A potassium atom occupying an yttrium lattice site (KY) in YAG (Al₅O₁₂Y₃) was studied in r2SCAN, where its Bader charge of the K atom in charge state -2 equals 0.79 e.

Within r2SCAN, interstitial K in cubic BAs [F-43m] (remark: this charge state isn't settled) is found to have a Bader charge of the K atom in charge state -1 of 0.59 e.